DFT results

According to r²SCAN, C15 Laves phase BaPd2 [Fd-3m] (+2.4% biaxial strain in the (001) plane) has a density of 8.873 g/cm³, a mean distance to the nearest neighbour of 2.971 Å, a shortest distance from Ba to its first shell of neighbours of 3.258 Å, a longest distance from Ba to its first shell of neighbours of 3.494 Å and a strain normal to the (001) plane of -3.000 %.
At the PBE+D3(BJ) level, chromium trioxide [Ama2] (under uniaxial strain of +3% in the [100] direction, other dimensions fixed) (remark: doubtful) shows a mean electron effective mass of 5.09 electron masses.
In the lab, SnO2 (P42/mnm) shows a band gap of 3.6 eV (n-type). According to GW (G0W0 from PBE), anatase-type SnO2 [I41/amd] (on the lattice of ZrO2) has a calculated band gap of 2.66 eV.
According to PBEsol, iron selenide [P63/mmc] (under uniaxial strain of +1.5% in the [1-100] direction, other dimensions fixed) has a net magnetic moment of 0.94 μB per atom.